[r2SCAN+rVV10] glassy Si0.9Ba0.1O1.9 (remark: a learned potential made the glass): electronic dielectric constant = 2.32, static dielectric constant = 5.20
[r2SCAN+rVV10] glassy Hf0.59Sc0.17Zr0.15Si0.09O1.915 (remark: a learned potential made the glass): electronic dielectric constant = 4.20, static dielectric constant = 19.3
[r2SCAN+rVV10] amorphous B58Ca37Al5 oxynitride with 44% N (remark: a learned potential made the glass): electronic dielectric constant = 3.21, static dielectric constant = 10.3
[r2SCAN+rVV10] glassy Ta0.56Pb0.29Ti0.08Ge0.07O1.99 (remark: a learned potential made the glass): electronic dielectric constant = 4.31, static dielectric constant = 22.0
[r2SCAN+rVV10] glassy As0.05Te0.09Se0.86 (remark: a learned potential made the glass): electronic dielectric constant = 8.55, static dielectric constant = 11.8
[r2SCAN+rVV10] amorphous Al63Sr21K16 oxide (remark: a learned potential made the glass): electronic dielectric constant = 2.66, static dielectric constant = 8.90
[r2SCAN+rVV10] amorphous Ta95Hf5 oxide (remark: a learned potential made the glass): electronic dielectric constant = 4.31, static dielectric constant = 19.9
[r2SCAN+rVV10] glassy lanthanum aluminum oxynitride (Al/(La+Al) = 0.44, N/(N+O) = 0.3) (remark: a learned potential made the glass): electronic dielectric constant = 4.44, static dielectric constant = 22.7
[r2SCAN+rVV10] glassy In0.84Sn0.06Ga0.05Zn0.05O1.51 (remark: a learned potential made the glass): electronic dielectric constant = 4.51, static dielectric constant = 16.4
[r2SCAN+rVV10] amorphous Si74Al26 oxynitride with 8% N (remark: a learned potential made the glass): electronic dielectric constant = 2.35, static dielectric constant = 4.87
[r2SCAN+rVV10] glassy Ta0.58Bi0.19Ti0.16Hf0.07O2.195 (remark: a learned potential made the glass): electronic dielectric constant = 4.60, static dielectric constant = 24.3
[r2SCAN+rVV10] glassy boron zirconium aluminum silicon oxynitride (Zr/(B+Zr+Al+Si) = 0.16, Al/(B+Zr+Al+Si) = 0.13, Si/(B+Zr+Al+Si) = 0.05, N/(N+O) = 0.38) (remark: a learned potential made the glass): electronic dielectric constant = 3.31, static dielectric constant = 7.68